DFT results

adsorbed SiCl$_{4}$ on bare Ta(110), coverage 0.81 per nm², reacted: split into SiCl (on Ta) and 3 × Cl (on Ta), 3 Si-Cl bonds opened by vdW-DF2 (remark: the same calculation in r2SCAN+rVV10 missed its lab check; other products may be lower) -> ΔE$_{ads}$, reactive, from the gas phase (exothermic < 0) -5.43 eV